Calculated properties

half-Heusler TiIrSb | r²SCAN | lattice parameter a: 6.139 angstrom | mass per unit volume: 10.39 g/cc | nearest-neighbor distance averaged over all atoms: 2.658 angstrom
Sn3Si4Ge7 (space group R3m) | r²SCAN | lattice parameter a: 4.096 angstrom | c lattice constant: 70.49 angstrom | mass per unit volume: 4.753 g/cc | nearest-neighbor distance averaged over all atoms: 2.459 angstrom
Mo2N (dimolybdenum nitride) (space group #166) | r²SCAN | lattice parameter a: 2.880 angstrom | c lattice constant: 14.97 angstrom | mass per unit volume: 9.535 g/cc | nearest-neighbor distance averaged over all atoms: 2.145 angstrom | minimum first-shell distance around N: 2.145 angstrom | maximum first-shell bond length around nitrogen: 2.145 angstrom [expt.: Mo2N (fcc, Fm-3m): density = 9.46 g/cm³]
lithium magnesium indium oxide (LiMgInO3) (space group #44) | HSE | lattice parameter a: 3.097 angstrom | cell length b: 4.252 angstrom | c lattice constant: 9.293 angstrom | mass per unit volume: 5.265 g/cc | nearest-neighbor distance averaged over all atoms: 2.122 angstrom | In–neighbour distance averaged over the 6 closest atoms: 2.168 angstrom